Computed values

| formula | case | method | remark | ⟨τph-def⁻¹⟩ at 2 THz (IFC perturbation only) [ns⁻¹] | ⟨τph-def⁻¹⟩ at 3 THz (IFC perturbation only) [ns⁻¹] | ⟨τph-def⁻¹⟩ at 4 THz (IFC perturbation only) [ns⁻¹] | ⟨τph-def⁻¹⟩ at 6 THz (IFC perturbation only) [ns⁻¹] | ⟨τph-def⁻¹⟩ at 8 THz (IFC perturbation only) [ns⁻¹] | ⟨τph-def⁻¹⟩ at 12 THz (IFC perturbation only) [ns⁻¹] |
|---|---|---|---|---|---|---|---|---|---|
| β-SiC | zinc-for-silicon substitution, charge -2, no free-carrier scattering, 1e20 defects/cm³ | HSE06 (partly with r2SCAN force constants) + T-matrix and Boltzmann transport | the same calculation in r2SCAN missed its lab check on dopants that give free carriers; the defect's scattering is probably a little low | 0.039 | 0.20 | 0.75 | 11 | 110 | 73 |